Relaxed structures from a DFT study of the gas-phase protolysis Ru(Me-amd)2(CO)2 + HN(CH3)2 → Ru(N(CH3)2)(Me-amd)(CO)2 + HMe-amd; HMe-amd: N,N'-dimethylacetamidine, Me-amd: N,N'-dimethylacetamidinate

They can include metastable forms and fragments. Learned potentials proposed many of the starting structures.

A free molecule (8 C, 15 H, 3 N, 2 O and 1 Ru atoms, singlet), relaxed in ωB97X-D3(BJ):
29
pbc="F F F"
Ru 0.613 0.697 0.404
C 2.416 -0.244 2.689
H 2.159 0.162 3.687
H 2.92 -1.216 2.851
H 3.139 0.432 2.218
N 1.225 -0.422 1.869
C 0.35 -1.384 2.526
H -0.559 -1.55 1.942
H 0.866 -2.355 2.644
H 0.061 -1.038 3.538
C 0.611 1.33 -2.836
H 1.709 1.406 -2.807
H 0.211 2.36 -2.899
H 0.343 0.806 -3.768
N 0.143 0.643 -1.662
C -0.913 -0.15 -1.561
C -1.789 -0.59 -2.703
H -1.323 -0.383 -3.674
H -2.753 -0.058 -2.666
H -1.997 -1.667 -2.635
N -1.11 -0.494 -0.294
C -2.237 -1.284 0.14
H -2.511 -1.005 1.168
H -3.133 -1.122 -0.484
H -2.019 -2.369 0.141
C -0.457 2.179 0.61
O -1.14 3.075 0.84
C 2.134 1.773 0.404
O 3.041 2.47 0.317

The reactants' complex (12 C, 25 H, 5 N, 2 O and 1 Ru atoms, singlet), relaxed in ωB97X-D3(BJ):
45
pbc="F F F"
Ru 0.914 -0.229 -0.153
C 0.438 2.5 1.803
H -0.307 2.851 1.073
H -0.03 2.569 2.802
H 1.282 3.217 1.78
N 0.84 1.16 1.47
C 1.396 0.313 2.324
C 1.668 0.65 3.766
H 2.286 1.558 3.831
H 2.185 -0.161 4.293
H 0.722 0.857 4.29
N 1.65 -0.838 1.724
C 2.331 -1.983 2.257
H 2.507 -1.911 3.343
H 1.742 -2.899 2.079
H 3.31 -2.126 1.765
C -2.251 -1.599 -3.236
H -3.232 -1.096 -3.346
H -1.816 -1.701 -4.249
H -2.455 -2.62 -2.877
N -1.367 -0.944 -2.295
C -0.947 0.276 -2.505
C -1.399 1.104 -3.697
H -2 1.964 -3.362
H -0.535 1.505 -4.246
H -2.007 0.517 -4.393
N -0.091 0.844 -1.633
C 0.367 2.201 -1.872
H -0.456 2.907 -2.076
H 0.885 2.568 -0.976
H 1.084 2.273 -2.714
C 2.592 0.388 -0.672
O 3.634 0.764 -0.969
C 1.119 -1.745 -1.245
O 1.334 -2.699 -1.843
C -1.113 -2.158 1.226
H -2.149 -2.527 1.332
H -0.511 -2.935 0.736
H -0.697 -1.979 2.228
N -1.066 -0.927 0.437
H -1.371 -1.123 -0.543
C -1.954 0.102 0.982
H -1.638 0.376 1.998
H -2.998 -0.257 1.019
H -1.9 0.992 0.342

A free molecule (8 C, 15 H, 3 N, 2 O and 1 Ru atoms, singlet), relaxed in ωB97X-V:
29
pbc="F F F"
Ru 0.569 0.724 0.401
C 2.397 -0.249 2.653
H 2.147 0.106 3.673
H 2.924 -1.217 2.765
H 3.101 0.464 2.203
N 1.196 -0.416 1.844
C 0.355 -1.42 2.483
H -0.562 -1.594 1.913
H 0.897 -2.383 2.562
H 0.078 -1.114 3.512
C 0.643 1.315 -2.828
H 1.746 1.325 -2.812
H 0.304 2.367 -2.894
H 0.331 0.8 -3.753
N 0.142 0.67 -1.643
C -0.896 -0.14 -1.536
C -1.757 -0.62 -2.675
H -1.285 -0.435 -3.649
H -2.728 -0.099 -2.662
H -1.953 -1.699 -2.581
N -1.098 -0.464 -0.265
C -2.241 -1.231 0.174
H -2.507 -0.944 1.204
H -3.135 -1.048 -0.448
H -2.048 -2.322 0.175
C -0.51 2.203 0.605
O -1.198 3.095 0.838
C 2.093 1.812 0.412
O 2.996 2.514 0.329
